Calculated properties

BaPbSn$_{2}$O$_{6}$ in #123 / WC / calculated direct band gap: 1.776 eV